Compound  Symmetry  System  Functional  Remark  Ionization energy [eV]  lab value
InGa4P5  #44  (100) surface plane, 5.9 Å film  HSE06@PBE  -  5.81  -
SnS  #62  (010) surface plane, 8.0 Å film  PBE  -  5.03  SnS (Pnma): ionisation energy 4.71 eV (single crystal, 300 K, XPS)
Cr2Cl3Br3  -  2D slab  PBE  doubtful  6.28  -
YNbO4  #4  (100) surface plane, 15.6 Å film  PBEsol  -  6.90  -
antifluorite Li2S  #225  (110) surface plane, 8.1 Å film  rSCAN  -  5.68  -
ZnO  F-43m  (110) surface, 9.7 Å film  PBEsol  -  6.03  ZnO (P63mc): ionisation energy 7.7 eV (hole-blocking layer, quoted as HOMO level)
In2TeSe  #8  2D slab, 1 layer  r2SCAN+D3(BJ)  -  5.89  -
Ge3Sn  #164  (10-10) surface plane, 14.4 Å film, hydrogen-capped  PBE+D3(BJ)  -  4.29  -
Ga2PAs  R3m  (11-20) surface, 5.8 Å film  LDA  -  5.36  -
ScInN2  #123  (110) surface plane, 9.0 Å film  LDA  -  4.10  -
InAlPAs  #160  (11-20) surface plane, 8.2 Å film  HSE06@PBE  -  5.73  -
AgCuO  P4322  (100) surface, 4.4 Å film  PBEsol  -  5.35  -